Task: estimate the r2SCAN meta-GGA result for Sn at the Σ3(111)[1-10] coherent twin boundary in fcc Rh (substitutional (Rh replaced), solute loading 5.33 atoms per nm²) (remark: the solute's site lies off the boundary plane).
Answer: minimum Sn-Rh distance 2.69 Å, net atomic charge of the Sn solute from Bader analysis 0.90 e and segregation-induced normal expansion of the grain boundary, relative to the undecorated boundary 0.16 Å